r2SCAN meta-GGA gives MnB$_{2}$GeO$_{6}$ [R$\bar{3}$] (AFM, alternating (10$\bar{1}$0) planes) a magnetic moment per atom of 0.00 μB per atom. AM05 gives Ba2CdOsO6 [Fm-3m] a magnetic moment per atom of 0.20 μB per atom.